First-principles data

Task: estimate the r2SCAN meta-GGA result for BaCoGaN2 (P-1).
Answer: maximum atomic magnetic moment μ_max 1.69 μ_B, μ_0M_s 0.00 T, spin polarization ratio at the Fermi energy (absolute value) 0.00 % and energy of the lowest non-ferromagnetic order relative to the ferromagnetic state -100 meV per magnetic atom

Q: What does r2SCAN meta-GGA give for Cr6Ga2GeCN2 (R-3m, no. 166) (remark: the magnetic order is undecided)?
A: The maximum atomic magnetic moment μ_max is 3.22 μ_B, the μ_0M_s is 0.00 T, the spin polarization ratio at the Fermi energy (absolute value) is 0.00 % and the energy of the lowest non-ferromagnetic order relative to the ferromagnetic state is -172 meV per magnetic atom.

Q: What does r2SCAN meta-GGA give for FeAlGe2 (iron aluminum germanide) (P-3m1, no. 164)?
A: The maximum atomic magnetic moment μ_max is 2.54 μ_B and the spin polarization ratio at the Fermi energy (absolute value) is 26 %.

Task: estimate the r2SCAN+rVV10 result for MgCoS2 (magnesium cobalt sulfide) (Pna2_1, no. 33).
Answer: maximum atomic magnetic moment μ_max 2.29 μ_B, μ_0M_s 0.00 T and energy of the lowest non-ferromagnetic order relative to the ferromagnetic state -86 meV per magnetic atom

Task: estimate the r2SCAN meta-GGA result for Fe3Pd3Pt2 intermetallic (C222, no. 21).
Answer: maximum atomic magnetic moment μ_max 3.44 μ_B, μ_0M_s 1.19 T, spin polarization ratio at the Fermi energy (absolute value) 32 % and energy of the lowest non-ferromagnetic order relative to the ferromagnetic state 77 meV per magnetic atom

Q: What does r2SCAN+rVV10 give for Mn3ZrS5 (manganese zirconium sulfide) (C2/m, no. 12)?
A: The maximum atomic magnetic moment μ_max is 4.26 μ_B, the μ_0M_s is 0.00 T and the energy of the lowest non-ferromagnetic order relative to the ferromagnetic state is -86 meV per magnetic atom.

Task: estimate the r2SCAN meta-GGA result for Fe5Pd intermetallic (F-43m, no. 216).
Answer: maximum atomic magnetic moment μ_max 3.21 μ_B, μ_0M_s 2.17 T, spin polarization ratio at the Fermi energy (absolute value) 66 % and energy of the lowest non-ferromagnetic order relative to the ferromagnetic state 122 meV per magnetic atom

Task: estimate the r2SCAN+rVV10 result for CuPtMo2S6 (copper platinum molybdenum sulfide) (C222_1, no. 20) (remark: the magnetic order is undecided).
Answer: maximum atomic magnetic moment μ_max 0.34 μ_B, μ_0M_s 0.03 T, spin polarization ratio at the Fermi energy (absolute value) 36 % and energy of the lowest non-ferromagnetic order relative to the ferromagnetic state 1 meV per magnetic atom

Task: estimate the r2SCAN+rVV10 result for BiGeRuO7 (C2, no. 5) (remark: the magnetic order is undecided).
Answer: maximum atomic magnetic moment μ_max 1.06 μ_B, μ_0M_s 0.19 T and spin polarization ratio at the Fermi energy (absolute value) 100 %

Task: estimate the r2SCAN meta-GGA result for BaFeSn intermetallic (Cmcm, no. 63) (remark: the magnetic order is undecided).
Answer: maximum atomic magnetic moment μ_max 3.08 μ_B, μ_0M_s 0.36 T, spin polarization ratio at the Fermi energy (absolute value) 23 % and energy of the lowest non-ferromagnetic order relative to the ferromagnetic state 0.0 meV per magnetic atom

Q: What does r2SCAN meta-GGA give for MnRuGa6 intermetallic (Pmn2_1, no. 31)?
A: The maximum atomic magnetic moment μ_max is 2.15 μ_B, the μ_0M_s is 0.00 T and the energy of the lowest non-ferromagnetic order relative to the ferromagnetic state is -55.3 meV per magnetic atom.

Q: What does r2SCAN meta-GGA give for MgSc6VN8 (magnesium scandium vanadium nitride) (Fm-3m, no. 225)?
A: The maximum atomic magnetic moment μ_max is 0.77 μ_B, the μ_0M_s is 0.06 T and the spin polarization ratio at the Fermi energy (absolute value) is 82 %.

Q: What does r2SCAN meta-GGA give for YNbF6 (yttrium niobium fluoride) (C2/m, no. 12)?
A: The maximum atomic magnetic moment μ_max is 0.97 μ_B and the μ_0M_s is 0.19 T.

Task: estimate the r2SCAN+U result for NaGaCr2O4 (sodium gallium chromium oxide) (I-42m, no. 121).
Answer: maximum atomic magnetic moment μ_max 2.95 μ_B, μ_0M_s 0.00 T and energy of the lowest non-ferromagnetic order relative to the ferromagnetic state -138 meV per magnetic atom

Q: What does r2SCAN+rVV10 give for SnC (tin carbide) (P2_1/m, no. 11)?
A: The maximum atomic magnetic moment μ_max is 0.10 μ_B, the μ_0M_s is 0.01 T and the spin polarization ratio at the Fermi energy (absolute value) is 7 %.

Q: What does r2SCAN meta-GGA give for Ti7Ge (titanium germanide) (P-6m2, no. 187) (remark: the magnetic order is undecided)?
A: The maximum atomic magnetic moment μ_max is 0.76 μ_B, the μ_0M_s is 0.06 T, the spin polarization ratio at the Fermi energy (absolute value) is 7 % and the energy of the lowest non-ferromagnetic order relative to the ferromagnetic state is 0.0 meV per magnetic atom.